* amorphous SiO2 with 4.1 OH groups/nm², Al atom (in C2H6Al; bonded to 2 C, and to 2 O of the surface) of reacted AlHMe2 (split into C2H6Al (on O) and H (on Si)), surface concentration Γ = 0.69 nm⁻²: PBEsol ΔSCF on r2SCAN+rVV10 geometries (remark: its lab check passed, but had no case like this; one small patch, and a learned potential made the glass; the surface is metastable, as it has a lower form; its calibration, in a metal, may not carry over; other products may be lower) aluminum 2p3/2 ionisation energy referred to the adsorbate-free surface's vacuum level after calibration against a single measured line 79.01 eV
* bare NiSi(010), in the setting Pnma, whose b is the shortest axis, N atom (bonded to N and O, and to Si of the surface) of intact adsorbed N2O, coverage 0.89 per nm²: r2SCAN on r2SCAN+rVV10 geometries (remark: the thin slab distorts; the surface is metastable, as it has a lower form; at best metastable, as a reacted form is lower; a bond of the surface opens) atoms-in-molecules (AIM) charge on N in the ground state -0.39 e, Bader charge on N in the core-hole state, including the charge of the hole -0.57 e, Bader electrons gained by the adsorbate upon core-hole creation (overestimates the charge transfer) 0.85
* amorphous InGaZnO_x (In/Ga/Zn molar ratio 5/1/6), In atom (neighbours O at 2.06, 2.09, 2.15, 2.17 and 2.19 Å; nearest metal Zn at 2.98 Å; 2.52 Å from the defect) at interstitial H (charge +1; as a hydroxyl; nearest metals In at 2.5 Å, In at 2.7 Å, In at 2.7 Å, Zn at 2.8 Å and Zn at 3.0 Å): r2SCAN (remark: such values missed their lab check, which had only other elements; a learned potential made the glass) ¹¹⁵In quadrupole coupling C_Q (eQV_zz/h) 279 MHz, asymmetry parameter η of the electric field gradient tensor 0.28
* amorphous InGaZnO_x (In/Ga/Zn molar ratio 3/1/1), Ga atom (bonded to 4 O; 3.40 Å from the defect) at an O vacancy (charge 0; the missing O was bonded to 3 In and 1 Ga; nearest metals In at 2.1 Å, In at 2.1 Å, Ga at 2.2 Å, In at 2.4 Å and In at 2.6 Å): r2SCAN (remark: such values missed their lab check; a learned potential made the glass; it may ionize in a larger cell) ⁷¹Ga QCC (C_Q) 34.6 MHz, asymmetry parameter η of the electric field gradient tensor 0.41
* two-atom system of uncharged Mg and V in free space, lowest-energy electronic state found: scalar-relativistic r2SCAN energy spacing of the two most stable electronic configurations identified at an interatomic distance of 0.5 Å 0.53 eV, energy spacing of the two most stable electronic configurations identified at an interatomic distance of 0.6 Å 0.14 eV, energy spacing of the two most stable electronic configurations identified at an interatomic distance of 0.7 Å 0.36 eV, energy spacing of the two most stable electronic configurations identified at an interatomic distance of 0.8 Å 0.38 eV, energy spacing of the two most stable electronic configurations identified at an interatomic distance of 0.9 Å 0.13 eV, energy spacing of the two most stable electronic configurations identified at an interatomic distance of 1 Å 0.01 eV
* cubic gallium antimonide, Sn(Ga) center, N_defect = 1e20 cm^-3, charge state +1, free-carrier scattering omitted: r2SCAN + T-matrix and Boltzmann transport (remark: this method missed its lab check on dopants that give free carriers; the defect's scattering is probably a little low) kL (T = 300 K, boundary scattering length 20 nm) 4.17 W/(m K), kL (T = 300 K, boundary scattering length 100 nm) 9.31 W/(m K), kL (T = 300 K, boundary scattering length 1000 nm) 18.9 W/(m K)
* Be-substituted wurtzite ZnO (25% cation-site substitution), (0001) layer biaxially strained by +2%, one quasi-random Zn36Be12O48 structure, one polar domain: r2SCAN (remark: not checked against measurements) stiffness matrix element C11 227 GPa, stiffness matrix element C12 113 GPa, stiffness matrix element C13 106 GPa, stiffness matrix element C33 217 GPa, stiffness matrix element C44 56 GPa
* [Cu(H2PO4)(H2O)3]⁰(aq), roughly tetrahedral, singlet, ligand bound by 1 phosphoryl O, protonated at phosphoryl O ×2; ligand, in any protonation state: phosphate: ωB97M-V/SMD//B3LYP-D4 with no outer waters HOMO energy level (E_HOMO) -8.241 eV, LUMO energy level (E_LUMO, potentially a diffuse state) 0.514 eV, solvation energy ΔE_solv in implicit solvent -140.4 kJ mol⁻¹, molecular dipole moment 10.07 D
* wurtzite zinc oxide (space group P63mc, #186), Co(i) diffusion, path: the lowest for long-range travel within one plane, charge +2: r2SCAN (remark: a rival form or path lies close; the supercell may bias an open shell's anisotropy; a doubtful electronic state; not checked against measurements) strain derivative of the migration barrier for biaxial strain in the (001) plane (tensile positive) -12 meV/%, smallest signed change in migration barrier per unit tensile strain over all orientations, uniaxial stress along [100] -14 meV/%, largest (most positive) strain coefficient of the migration energy among orientations, under uniaxial tension along [100] 10 meV/%
* aqueous conversion of [Fe(C4H5NO4)(H2O)3]⁺ (octahedral, sextet, ligand bound by 1 amine N and 2 carboxyl O) to [Fe(C4H5NO4)(H2O)4]⁺ (capped trigonal prismatic, sextet, ligand bound by 1 amine N and 2 carboxyl O), balanced by liquid water; ligand, in any protonation state: iminodiacetate: LC-ωPBE-D3(BJ)/SMD//B3LYP-D4 with no outer waters (remark: not checked against measurements) change in standard Gibbs free energy at 25 °C 31.5 kJ mol⁻¹
* clean Pt(111), reaction MoCl5 → MoCl4* + Cl* at a full inhibitor layer of trimethoxy(propyl)silane (bound by Si(nPr)(OMe)3 → SiC6H15O3* + ½ H2; 1.8 per nm²), less one molecule per cell,, simulation cell cross-section 1.67 nm²: rev-vdW-DF2//r2SCAN+rVV10 (remark: not checked against measurements; its electronic state is in doubt) saddle-point energy relative to the isolated reactants -2.78 eV, transition-state energy relative to the adsorbed state 0.22 eV, TS energy on the inhibited surface relative to that on the uninhibited surface, each at its best site -0.42 eV, adsorbed-product state energy with respect to the isolated reactants -3.00 eV
* aqueous conversion of [Zr(H3SiO4)2(OH)2(H2O)3] (pentagonal bipyramidal, singlet, ligand bound by 2 O, protonated at O ×6) to [Zr(H3SiO4)2(OH)2(H2O)2] (octahedral, singlet, ligand bound by 2 O, protonated at O ×6), balanced by liquid water; ligand, in any protonation state: silicate: r2SCAN-D4/SMD//B3LYP-D4 with no outer waters (remark: not checked against measurements) change in standard Gibbs free energy at 25 °C -17.4 kJ mol⁻¹
* Cu2O(100) with 5.6 bridging OH/nm² (model of native copper oxide), reaction O-H* + Ru(acac)2(CO)2 → O-Ru(acac)(CO)2* + Hacac (Ru(acac)2(CO)2 = bis(acetylacetonato)dicarbonylruthenium), 1.43 nm² supercell, gas pressure 10 Pa: transition-state theory on r2SCAN+rVV10 (remark: not checked against measurements) −kB d ln k_des/d(1/T) of the gaseous product at 250 °C 1.28 eV, log10 of the pre-exponential factor for product desorption in s⁻¹ at 250 °C 18.6, lg(k_des/s⁻¹) for gaseous product desorption, T = 250 °C 6.3
* Zn_i in amorphous AlN, charge 0 e, most stable site in each amorphous cell, cell-averaged: DD-PBE0 on r2SCAN geometries (remark: not checked against measurements; a learned potential made the glass) solution energy (atomic Zn reference) 0.28 eV
* the gas-phase dissociative electron attachment e⁻ + SiF3(O2CH) → SiF2(O2CH) + F⁻: B2GP-PLYP-D3(BJ)//ωB97X-D3(BJ) (remark: not checked against measurements) 0 K thermochemical limit for the reaction 3.46 eV
* isolated Co adatom on a pseudomorphic Cu monolayer on Ru(0001): RPBE (remark: the same calculation in r2SCAN+rVV10 missed its lab check on metal adatoms; the added element's arrangement is assumed) adatom adsorption energy E_ads (gas-phase atom as zero, negative if bound) -2.484 eV
* β-Si3N4(0001) with 6.0 NH2 and 6.0 NH per nm², band of the antisymmetric Si-N stretch of NH bonded to two Si (one mode per cell) at the reacting site after the step N-H* + SiMe3Cl → N-SiMe3* + HCl, 1.5 nm² cell: PBEsol (remark: not checked against measurements; the product may have lower forms) out-of-plane IR intensity per cell 110 km/mol
* Au_Ti substitutional defect in amorphous TiN, mean across local environments, one per site: r2SCAN (remark: not checked against measurements; a learned potential made the glass; some hops differ from the host atom's; other atoms move most in some hops; some hops don't start from their lowest state; sites were chosen for an easy hop of the host's atom) vacancy-hop activation energy relative to Ti self-diffusion (migration barrier difference minus binding energy) -1.04 eV
* TiCl4 on W(110) with one threefold-hollow O per two surface W atoms in a (2×1) arrangement, adsorbed as the whole molecule, 0.88 per square nanometre: rev-vdW-DF2 (remark: not checked against measurements; partly dissociated, with a bond stretched by over 18%; at best metastable, as a reacted form is lower in r2SCAN+rVV10) adsorption energy E_ads (negative = exothermic) -1.33 eV
* AlN:Ca,Zr (12.5 and 12.5 cat%, respectively), layered hexagonal structure with the layers fixed flat, σ = 0, single SQS configuration, Al36Ca6Zr6N48: r2SCAN (remark: not checked against measurements) a-axis lattice parameter 3.433 Å, cell parameter c 4.377 Å
* a Si dangling bond (backed by two Si and one Ge) near the interface of SiO2 on Si0.5Ge0.5(001) strained to Si, 0.8 Å into the Si0.5Ge0.5 from interface 2, total charge 0, reaction: Si• + HF → Si-F + H: HISS (remark: one path at one site in one model; the bonds that change differ from those named; the released atom ends up bonded, not free; not checked against measurements) forward reaction barrier 1.49 eV, ETS − EFS 2.17 eV, reaction energy, ΔE -0.68 eV
* SiBrI2_ads → SiI2_ads + Br_ads on silicon-terminated tetragonal WSi2(112): harmonic transition-state theory on RPBE//rev-vdW-DF2 (remark: a pose with a barely broken bond is lower; the saddle has no imaginary mode on a rigid slab) log10 of the site-normalized backward rate constant in s⁻¹ at unit coverages, 300 °C 5.7
* a-InGaO (In:Ga = 2:1), O atom (bonded to 2 In and 1 Ga; 2.82 Å from the defect) at an O vacancy (charge +2; the missing O was bonded to 2 In and 2 Ga; nearest metals Ga at 2.2 Å, In at 2.6 Å, In at 2.7 Å, Ga at 2.7 Å and Ga at 3.4 Å): HSE06 on r2SCAN geometries (remark: such values missed their lab check; a learned potential made the glass; the sign means little, as η is near 1) ¹⁷O NMR quadrupolar coupling parameter C_Q 3.67 MHz
* aqueous cleavage of the Si-Br bond of Si(SiH3)3-Br (a cluster model of silicon after a halogen's etch) by water (helped by F⁻), 1 M etchant, 3 more waters treated explicitly, associative channel: r2SCAN-D4/SMD//B3LYP-D4 (remark: this method missed its lab check) relative Gibbs energy of the pre-reactive complex (25 °C, separated reactants as zero) 31.2 kJ mol⁻¹, Gibbs free energy of the intermediate (adduct) relative to the separated reactants at 25 °C 9.6 kJ mol⁻¹, Gibbs free energy of the product complex relative to the separated reactants at 25 °C -31.7 kJ mol⁻¹
* gas-phase dissociative electron attachment e⁻ + In(iPr)2 → In(iPr)⁻ + iPr: ωB97M-V//ωB97X-D3(BJ) (remark: not checked against measurements) 0 K thermochemical limit for the reaction 0.55 eV
* Bi_i in amorphous Ta36Si14N50, geometry-optimized from the largest cavities, site average: r2SCAN (remark: a learned potential made the glass) q_Bader(Bi) at the lowest-barrier saddle point 0.38 e, VB(Bi) at the TS of the lowest-Ea hop 24.8 Å3, μ(Bi) at the saddle point, lowest-barrier hop 0.0 Bohr magnetons, minimum Bi–neighbour separation at the saddle point of the most facile hop 2.38 Å
* fluorite-type scandium dihydride (space group Fm-3m, #225), cell and coordinates from the r²SCAN meta-GGA: r2SCAN + Boltzmann transport with a constant mean free path (remark: this method missed its lab check) normal Hall coefficient at 295 K (low field, negative for n-type conduction) 0.141 ×10⁻¹⁰ m³/C
* bare Cu(111) surface relative to amorphous InGaZnO4 with 6.9 OH nm⁻², initial uptake of HfCl4 with no inhibitor, under 10 Pa of precursor: transition-state theory on rev-vdW-DF2//r2SCAN+rVV10 (no better than guessing on published processes) (remark: this method missed its lab check on sticking probabilities; first steps on ideal surfaces, not a film's selectivity; one patch of a glass that a learned potential made; the limits are for a further step that takes 1 s or no time; the slab has a lower form; this approach missed its lab check on selectivity; uptake on InGaZnO4 may be too high) lower bound on log10 of the ratio of uptake rates, Cu(111) to InGaZnO4, at 150 °C -8.8, lower bound on log10 of the ratio of uptake rates, Cu(111) to InGaZnO4, at 250 °C -10.2, lower bound on log10 of the ratio of uptake rates, Cu(111) to InGaZnO4, at 350 °C -11.1, upper bound of log_10(r_Cu(111)/r_InGaZnO4), r = uptake rate, at 150 °C 0.0, upper bound of log_10(r_Cu(111)/r_InGaZnO4), r = uptake rate, at 250 °C 0.0, upper bound of log_10(r_Cu(111)/r_InGaZnO4), r = uptake rate, at 350 °C -0.1
* gaseous InMe3(PH3), name: trimethyl(phosphine)indium: PBE0-D3(BJ)//ωB97X-D3(BJ) (remark: not checked against measurements) vertical ionisation energy (VIE) 8.33 eV, adiabatic ionisation energy 7.43 eV, adiabatic electron affinity (anion is a weakly bound complex of fragments) 0.04 eV, vertical detachment energy of the anion (weakly bound fragments) 1.02 eV
* amorphous HfO2 with 6.7 OH/nm², reaction O-H* + Hf(NMe2)4 → O-Hf(NMe2)3* + HNMe2 (Hf(NMe2)4 = tetrakis(dimethylamido)hafnium) at a full inhibitor layer of acetylacetone (enol) (bound by Hacac + OH* → C5H7O2* + H2O; 3.3 per nm²), less one molecule per cell,, 1.19 nm² supercell, gas pressure 10 Pa: transition-state theory on r2SCAN+rVV10 (remark: not checked against measurements; a surface atom is drawn up, over an unknown barrier; an unconfirmed saddle; one patch of a glass that a learned potential made; with estimated vibrations) kB T² d ln k/dT for the reaction from the adsorbed state at 250 °C 1.37 eV, log10 of the frequency factor for reaction of the adsorbed molecule in s⁻¹ at 250 °C 8.8, log10 of the surface reaction rate constant relative to the adsorbed state, k in s⁻¹, T = 250 °C -4.4, log10(k_−1/s⁻¹) for the reverse step at 250 °C 5.7, log10 of the probability of reaction per gas-surface collision at 250 °C -17.3
* interfacial Nb at coincident Mo(110)/w-AlN(000-1) (N-terminated), solute coverage 1 atom per 0.84 nm², 6:5 coincidence cell, 19.5° rotation, AlN strained 1.4% and -0.6%: RPBE (remark: the same calculation in r2SCAN missed its lab check; an idealized interface, with no sites tried inside the AlN) free-surface minus interface segregation energy per solute atom (Rice-Wang, negative = embrittling), with the solute on the Mo fracture surface 0.23 eV
* aqueous species VO2(C2H4O2)(H2O)3⁺, distorted octahedral, singlet, ligand bound by 1 carboxyl O, protonated at carboxyl O; ligand, in any protonation state: acetate: B3LYP-D4/C-PCM with no outer waters maximum harmonic frequency ω_max 3826 cm⁻¹